Calculated properties

| compound | space group | method | result |
|---|---|---|---|
| LuOs2Al2B | P4/mmm | TM | N(E) within ~0.2 eV of EF 0.348 states/eV per atom |
| Ti4GaAlN2 | P-6m2 | DFT (PBEsol) | N(E) within ~0.2 eV of EF 0.432 states/eV per atom; Voigt–Reuss–Hill shear modulus 122.8 GPa; Young's modulus (Voigt–Reuss–Hill average) 296.7 GPa; elastic stiffness c11 328.4 GPa; elastic stiffness c12 81.13 GPa; elastic stiffness c13 99.54 GPa |